crystal, symmetry, case, method, result
TaNbAu, P4/nmm, -, DFT-PBEsol, K0 206 GPa
Zr2Si2SbTe, P4mm, -, DFT-r2SCAN, enthalpy of formation -0.7 eV per atom
InAl3Sb4, I-42m, -, HSE06+D3, calculated bandgap energy 1.6 eV
Al3TaN4, P6_3/mmc, (10-10)-oriented surface, DFT-r2SCAN, surface energy σ 2.2 J/m²
Tl4ZrTe4, R-3, (11-20) surface, r2SCAN+rVV10, surface energy σ 0.3 J/m²
Mg2AlO2N, I4/mmm, -, DFT-r2SCAN, K0 197 GPa
Ba5Au6, Cmmm, (1 1 1)-oriented surface, DFT-r2SCAN, work function Φ 2.4 eV
NiHf3S6, P31m, -, DFT-r2SCAN, enthalpy of formation -1.6 eV per atom
Sc4Se4S, I4/m, (0 0 1)-oriented surface, DFT-r2SCAN, "Ead (intact H2, r2SCAN) -0.16 eV"
NaMg4Al, P-6m2, (0001)-oriented surface, r2SCAN+rVV10, work function Φ 2.8 eV
Mn3Fe3Si2, R3m, -, DFT-r2SCAN, V/N 12 Å³/atom
Pa4SeS, P4/nmm, (0 0 1)-oriented surface, r2SCAN+D4, work function Φ 3.9 eV